Calculated properties

HSE06 predicts that SbO5As [P212121] has a net spin moment of 0.00 μB/atom.
r²SCAN predicts that a (001)-oriented stannite CdCu2SiTe4 surface has an ionization energy of 4.79 eV.
r²SCAN predicts that Sc3ZrO [R3m] (spin-orbit: if heavy) has a line resistivity at 8 nm linewidth and 300 K (square cross-section, r2SCAN with any spin-orbit coupling correction) of 118.5 uOhm cm.
r²SCAN gives Pt6NiMg5 [Immm] a bulk modulus B_0 of 149 GPa.
r²SCAN+U gives AgCr3O8 [C2/m] a theoretical E_gap of 1.39 eV.
DD-r²SCANH with spin-orbit coupling gives CsSH [I4/m] an energy by which the lowest direct gap exceeds the band gap with the DD-r2SCANH functional of 0.00 eV.
r²SCAN gives Pt3OsSi4 [Pm] a G of 97 GPa and an E-modulus of 251 GPa.
r²SCAN predicts that Zn2GeSiN4 [P21] has a G of 114 GPa and an E-modulus of 288 GPa.
HSE06+D3 gives AuSb4Te7 [P-3m1] a mean atomic volume of 28.8 Å^3/atom.
r²SCAN+rVV10 predicts that GaAl2N3 [Cmc21] has a dn_avg/dP of -2.43 10⁻³ per GPa, a highest photoelastic stress coefficient of 2.39 per TPa, a largest longitudinal-mode acousto-optic figure of merit of 0.90 10⁻¹⁵ s³/kg and a largest Brillouin scattering figure of merit n⁷p²/ρv of 31.1 10⁻⁹ m² s/kg.
r²SCAN+rVV10 gives CeBa3Te7 [Imm2] a net spin moment of 0.00 μB/atom.
r²SCAN predicts that Fe2Mn [Cmcm] has a mean atomic volume of 13.1 Å^3/atom.